crystal	space group	case	functional	remark	result
Pd4Cu5Sn3	P3m1	with the lattice vectors of Ni4Cu5Sn3	DFT-PBEsol	-	density of states within about 0.4 eV of the Fermi level 0.306 states/eV per atom
ScTiN2	P4/mmm	22% unlike-species pairs, P4/mmm ordering	DFT-PBE	-	density of states within about 0.4 eV of the Fermi level 0.281 states/eV per atom
Ti4W3IrSi8	Pm	pressure: 8 GPa	DFT (LDA)	-	density of states within about 0.4 eV of the Fermi level 0.598 states/eV per atom
Ti2CN	Pmmm	P4/mmm order	DFT-PBEsol	-	density of states within about 0.4 eV of the Fermi level 0.304 states/eV per atom; energy relative to the Pmmm order -14.87 meV/atom
ZrTaNb4N6	C2/m	pressure: 2.5 GPa	DFT-r2SCAN	-	density of states within about 0.4 eV of the Fermi level 0.292 states/eV per atom
Mo6InS8 Chevrel phase	-	-1.5% biaxial strain parallel to (0001)	GFN1-xTB (tight binding)	-	density of states within about 0.4 eV of the Fermi level 0.690 states/eV per atom; energy relative to the unstrained cell 3.752 meV/atom; mean in-plane stress, positive in tension -2.634 GPa
HfNb2TiO8	Cmm2	+1.5% uniaxial strain along [001]	LAK	-	density of states within about 0.4 eV of the Fermi level 0.361 states/eV per atom; spin polarisation near the Fermi level 91.32 %; largest spin moment on one atom 0.667 μB
WTaSe2Te2	P3m1	-	rev-vdW-DF2	-	density of states within about 0.4 eV of the Fermi level 0.424 states/eV per atom
Ti2ZrN3	P2/m	-	DFT-r2SCAN	-	density of states within about 0.4 eV of the Fermi level 0.409 states/eV per atom
TiMo4Cr3N8	P3m1	pressure: 4 GPa	DFT-r2SCAN	-	density of states within about 0.4 eV of the Fermi level 0.528 states/eV per atom
orthorhombic AgF2	-	under uniaxial strain of -2% in the [100] direction	r2SCAN+D3(BJ)	-	density of states within about 0.4 eV of the Fermi level 0.527 states/eV per atom; energy relative to the unstrained cell 0.744 meV/atom; uniaxial stress, positive in tension -0.769 GPa
TiCo6Si6	P6/mmm	-	DFT-PBE	-	density of states within about 0.4 eV of the Fermi level 0.636 states/eV per atom; largest spin moment on one atom 0.000 μB
MnCd	Pm-3m	-	DFT-r2SCAN	-	density of states within about 0.4 eV of the Fermi level 0.430 states/eV per atom; largest spin moment on one atom 3.992 μB
TaWSe4	P-3m1	-	SCAN	-	density of states within about 0.4 eV of the Fermi level 0.334 states/eV per atom
SrCaNi5Zn5	Cmm2	under uniaxial strain of -1.5% in the [100] direction	DFT (LDA)	-	density of states within about 0.4 eV of the Fermi level 0.522 states/eV per atom; energy relative to the unstrained cell 1.385 meV/atom; uniaxial stress, positive in tension -1.985 GPa
CuO2	Fd-3m	-	DFT-r2SCAN	-	density of states within about 0.4 eV of the Fermi level 0.623 states/eV per atom; spin polarisation near the Fermi level 67.71 %; largest spin moment on one atom 0.365 μB
TaSi5C6	R3	-	GFN1-xTB (tight binding)	-	density of states within about 0.4 eV of the Fermi level 0.345 states/eV per atom
ZrSi	Cmmm	Cmmm starting structure	DFT (LDA)	-	density of states within about 0.4 eV of the Fermi level 0.517 states/eV per atom
WMn3Co4P4	Pm	+2.25% biaxial strain in the (100) plane	DFT-PBE	-	density of states within about 0.4 eV of the Fermi level 0.599 states/eV per atom; spin polarisation near the Fermi level -14.07 %; largest spin moment on one atom 2.995 μB; mean in-plane stress, positive in tension 7.422 GPa
HfZr5N6	P-6m2	-	AM05	-	density of states within about 0.4 eV of the Fermi level 0.272 states/eV per atom
W3MnCo4P4	Pm	+1.6% biaxial strain in the (010) plane, other dimensions held	DFT-PBEsol	-	density of states within about 0.4 eV of the Fermi level 0.719 states/eV per atom; spin polarisation near the Fermi level -2.22 %; largest spin moment on one atom 2.832 μB
Fe3Co4PtPd4	Pmm2	-1.5% biaxial strain in the (010) plane	DFT-PBEsol	-	density of states within about 0.4 eV of the Fermi level 0.850 states/eV per atom; spin polarisation near the Fermi level -53.73 %; largest spin moment on one atom 2.963 μB; energy relative to the unstrained cell 5.209 meV/atom; mean in-plane stress, positive in tension -4.439 GPa
MgFeCr4O8	Imm2	-1.5% uniaxial strain along [100]	DFT-PBE	doubtful	density of states within about 0.4 eV of the Fermi level 0.213 states/eV per atom; spin polarisation near the Fermi level -99.17 %
Ti8C5	R-3m	-2.4% biaxial strain parallel to (0001)	DFT-PBE	-	density of states within about 0.4 eV of the Fermi level 0.508 states/eV per atom; energy relative to the unstrained cell 21.33 meV/atom; mean in-plane stress, positive in tension -10.82 GPa